monoclinic CuGaI4 in C2/m, 2D sheet, 3 layers thick by DFT-LDA -> energy of cleavage 0.22 J m⁻²
monoclinic TiPtSe2Te2 in Cm, 2D sheet, 3 layers thick by r²SCAN+D3(BJ) -> energy of cleavage 0.44 J m⁻²
monoclinic germanium phosphide in C2/m, 2D sheet, number of layers: 1 by revPBE+D3(BJ) (remark: doubtful: it includes the strain energy of another functional's geometry) -> energy of cleavage 1.06 J m⁻²
monoclinic SnGeS2Se2 in C2/m, 2D sheet, number of layers: 1 by rev-vdW-DF2 -> energy of cleavage 0.28 J m⁻²
CdI2-type magnesium iodide, 2D sheet, 4 layers thick by PBE+D3(BJ) -> energy of cleavage 0.22 J m⁻²
1T-platinum diselenide in P-3m1, 2D sheet, 2 layers thick by PBE+D3(BJ) -> energy of cleavage 0.71 J m⁻²
CdI2-type MgBr2 in P-3m1, sheet, 1 layer by PET-OMAD-S+D3(BJ) (machine-learned potential) -> energy of cleavage 0.30 J m⁻²
trigonal MoSSe in P-3m1, 2D sheet, number of layers: 1 by PBE+D3(BJ) -> energy of cleavage 0.54 J m⁻²
rhombohedral ScGeSbTe4 in R3m, 2D sheet, number of layers: 1 by rev-vdW-DF2 -> energy of cleavage 0.33 J m⁻²
monoclinic MoSeTe in P21/m, 2D sheet, number of layers: 1 by PBE+D3(BJ) -> energy of cleavage 0.53 J m⁻²
tetragonal LaOBiS2, 2D sheet, 2 layers thick by PBE+D3(BJ) -> energy of cleavage 0.70 J m⁻²
alpha-hafnium nitride chloride, 2D sheet, 2 layers thick by PBE+D3(BJ) -> energy of cleavage 0.25 J m⁻²
trigonal WSSe in P-3m1, 2D sheet, 4 layers thick by PET-OMAD-S+D3(BJ) (machine-learned potential) -> energy of cleavage 0.94 J m⁻²
In2TeSe in R3m, sheet, 3 layers by PET-MAD-S 1.6+D3(BJ) (machine-learned potential) -> energy of cleavage 0.28 J m⁻²
rhombohedral InGaSSe in R3m, 2D sheet, 3 layers thick by PBE+D3(BJ) -> energy of cleavage 0.33 J m⁻²
PbBrI in P3m1, sheet, 4 layers by rev-vdW-DF2 -> energy of cleavage 0.20 J m⁻²
rhombohedral molybdenum disulphide, 2D sheet, 2 layers thick by PET-OMat-S+D3(BJ) (machine-learned potential) -> energy of cleavage 0.48 J m⁻²
2H-TaS2 in P63/mmc, sheet, 1 layer by rVV10 -> energy of cleavage 0.48 J m⁻²
orthorhombic ordered SnS0.5Se0.5 in Amm2, 2D sheet, 4 layers thick by rev-vdW-DF2 -> energy of cleavage 0.51 J m⁻²
monoclinic Sn2GeZnO4 in Pm, 2D sheet, number of layers: 1 by rVV10 -> energy of cleavage 0.39 J m⁻²
rhombohedral Mn2SbPSe6 in R3, 2D sheet, number of layers: 1 by rVV10 -> energy of cleavage 0.41 J m⁻²
tetragonal gold(I) bromide in P42/ncm, 2D sheet, 4 layers thick by r²SCAN+D3(BJ) -> energy of cleavage 0.28 J m⁻²
hexagonal boron nitride in P-6m2, 2D sheet, 3 layers thick by rev-vdW-DF2 -> energy of cleavage 0.38 J m⁻²